DFT results

MgMn3P4Rh3 in P-6m2, #187 was studied in r2SCAN + spin-orbit coupling, where its μ_orb of Mn (spins ∥ c) equals 0.017 Bohr magnetons and its Mn orbital moment for magnetization along the a axis equals 0.008 Bohr magnetons. H7OsRb3 in Fmm2, #42 was studied in r²SCAN, where its electric field gradient V_zz at Os equals -14.0 ×10²¹ V/m², its asymmetry parameter η of the Os EFG tensor equals 0.10, its abs(C_Q) for Os equals 291 MHz and its position of the highest-frequency peak in the osmium NQR spectrum equals 146 MHz. CeSi in Pnma, #62 was studied in r²SCAN, where its ΔE_hull equals 11 meV atom⁻¹. CoPt8V2 in C2/m, #12 was studied in r²SCAN, where its avg. Bader charge (V) equals 1.38 e, its avg. Bader charge (Co) equals 0.71 e and its avg. Bader charge (Pt) equals -0.43 e. Within r²SCAN, the 197Au Mössbauer spectrum of La2Ag2Au in Amm2 is found to have an electric quadrupole splitting at the gold nucleus of 3.04 mm/s, an electric field gradient V_zz at Au of 25.7 ×10²¹ V/m² and an asymmetry parameter η of the Au EFG tensor of 0.85. Within r2SCAN with HSE06 band edges, N on O's site in Sr4CaO5 in I4/m (site 2b at 0 0 0.5) is found to have a number of unpaired spins in charge state +1 of 2, a number of unpaired spins in charge state 0 of 1 and a number of unpaired spins in charge state -1 of 0.00. Nb on La's site in LaNbO4 in I41/a was studied in r2SCAN with HSE06 band edges, where its number of unpaired spins in charge state -2 equals 2. Within r²SCAN, GaPdSi2Sr in I-4m2, #119 is found to have a C44 of 37.9 GPa. Co4Si2Zr in P4_2/mnm, #136 was studied in r2SCAN + spin-orbit coupling, where its magnetic anisotropy energy density equals 1.07 MJ/m³, its MCA energy equals 0.15 meV per magnetic atom, its anisotropy field B_a equals 3.5 T, its magnetic hardness parameter √(K/(μ₀M_s²)) equals 1.50 and its BH_max limit equals 118 kJ/m³. Within HSE06, O6SnV2 in P-31m, #162 is found to have a calculated minimum direct band gap of 1.93 eV. A Ba-on-Ca antisite defect (Ba(Ca)) in B2Ba2CaO6 in C2/m, #12 (defect formation energy minimized over growth conditions) was studied in r2SCAN with HSE06 band edges, where its defect formation energy E^f for a mid-gap Fermi level equals 0.93 eV. AlCo2Y2 in Immm, #71 was studied in r2SCAN + spin-orbit coupling, where its magnetic anisotropy energy density equals 0.20 MJ/m³, its MCA energy equals 0.060 meV per magnetic atom, its anisotropy field B_a equals 1.8 T, its magnetic hardness parameter √(K/(μ₀M_s²)) equals 1.81 and its BH_max limit equals 15 kJ/m³. I-42d CuPN2(100) on Pnma GeSe(100) was studied in r2SCAN+rVV10, where its interface dipole barrier equals 0.83 eV. Within r2SCAN+rVV10, AsIrLa4Se2 in P2/m, #10 is found to have an electric field gradient V_zz at Ir of 38.9 ×10²¹ V/m², an asymmetry parameter η of the Ir EFG tensor of 0.24, an abs(C_Q) for Ir of 767 MHz and a position of the highest-frequency peak in the iridium NQR spectrum of 387 MHz. AuIn2Na3 in Fd-3m, #227 was studied in r²SCAN, where its abs(C_Q) for Au equals 245 MHz and its position of the highest-frequency peak in the gold NQR spectrum equals 122 MHz. Within r2SCAN+rVV10 and r2SCAN, orthorhombic Bi2Se3 is found to have a hole effective mass including the polaron correction of 1.1 mₑ. SrCa2Pd6Pt3 in R-3m was studied in r²SCAN, where its asymmetry parameter η of the Pd EFG tensor equals 0.24. N-type carriers in Ge2La6S14Zn in P3, #143 was studied in r2SCAN + spin-orbit coupling, where its Seebeck coefficient (1e+21 cm⁻³ doping, 600 K) equals -94 uV/K. Sn6TiV6 in P6/mmm, #191 was studied in r²SCAN, where its N_3d(E_F) of Ti in states/(eV·Ti atom) equals 0.66, its N_3d(E_F) of V in states/(eV·V atom) equals 0.60, its N_5s(E_F) of Sn in states/(eV·Sn atom) equals 0.010 and its N_5p(E_F) of Sn in states/(eV·Sn atom) equals 0.086. Within HSE06 + spin-orbit coupling, n-type carriers in Ag3SSe3V in R3m, #160 (remark: The electrons are so heavy that they may hop rather than move in bands, which the calculation assumes) is found to have a Seebeck coefficient (1e+18 cm⁻³ doping, 600 K) of -846 uV/K, a Seebeck coefficient (1e+19 cm⁻³ doping, 600 K) of -648 uV/K, a Seebeck coefficient (1e+20 cm⁻³ doping, 600 K) of -449 uV/K and a Seebeck coefficient (1e+21 cm⁻³ doping, 600 K) of -252 uV/K. AuRh5Zn6 in Immm, #71 was studied in r²SCAN, where its electric field gradient V_zz at Au equals -4.58 ×10²¹ V/m², its asymmetry parameter η of the Au EFG tensor equals 0.67, its abs(C_Q) for Au equals 60.6 MHz and its position of the highest-frequency peak in the gold NQR spectrum equals 32.4 MHz. Within r²SCAN, Mn2ScO6 in P-31m is found to have a T_C of 286 K, a mean-field transition temperature T_MF of 329 K, a Weiss temperature of 329 K, a bandwidth of the spin-wave dispersion of 91 meV, a magnon stiffness of 282 meV Å² and an exchange stiffness constant of 6.1 pJ/m. Within r2SCAN with HSE06 band edges, Au on Sb's site in AuSbO3 in C2/m (in equilibrium with the phases into which the crystal would decompose) (remark: The perfect crystal gains by a distortion that a defect or a carrier set off in another calculation, so it is probably unstable at 0 K, and these numbers are for the undistorted form) is found to have a formation energy E_f of the defect with charge 0 for a Fermi level at the top of the valence band of 1.35 eV and a formation energy E_f of the defect with charge -1 for a Fermi level at the top of the valence band of 1.77 eV. AuBaSnZn2 in I4mm, #107 was studied in r²SCAN, where its electric field gradient V_zz at Au equals -4.23 ×10²¹ V/m² and its asymmetry parameter η of the Au EFG tensor equals 0.00.